Simulation summary

At the DFT (r2SCAN) level, In4PN2Sb (space group I-4) shows an enthalpy of formation of -0.05 eV atom⁻¹. According to hybrid DFT (HSE06), LiK2Rb3Sb2 (space group R-3m, rhombohedral) has a theoretical lowest direct band-gap energy E_dir of 1.329 eV, a hole effective mass (harmonic mean over directions) of 1.209 m₀, a shear modulus (VRH average) of 5.92 GPa, a Hill-averaged Young's modulus of 15.40 GPa, a C11 of 27.60 GPa and a C12 of 9.80 GPa. According to DFT (r2SCAN), WOs2Ni (space group P4/mmm) has an average DOS within approximately ±0.2 eV of the Fermi level of 0.421 states/eV per atom, an average Fermi velocity of 6.111 10⁵ m/s, a shear modulus (VRH average) of 183.3 GPa, a Hill-averaged Young's modulus of 466.1 GPa, a C11 of 541.5 GPa and a C12 of 200.9 GPa. According to SevenNet-l3i5 (machine-learned potential), Cu11Ir (space group P-62m, hexagonal) has a B0 of 166 GPa. According to PET-OMat-S (machine-learned potential), RhAuGeS4 (space group Imma, orthorhombic) (-1.5% (100) biaxial strain) has a mean atomic volume of 18.7 Å³/atom. At the SCAN+rVV10 level, C8H12Cl4N4O2V2 (space group P-1) shows a largest on-site spin moment of 1.010 μB. At the TPSS level, MnVB6 (space group Cm) shows a theoretical electronic band gap of 0.00 eV. According to hybrid DFT (HSE06), Ni2Ag2TeO6 (space group C2/m, monoclinic) (remark: doubtful) has a theoretical electronic band gap of 1.29 eV.